Calculated properties

formula; case; method; remark; 0/-1 trap level above the valence band edge of amorphous Al2O3 [eV]
near-interfacial V_O in an amorphous Al2O3/SiO2 bilayer, both layers amorphous; 3.2 Å from interface 2 in a-Al2O3, coordinated by 3 Al; TASK; "one site in one model; the glass itself may hold the carrier; the same calculation in HSE06 missed its lab check"; 5.42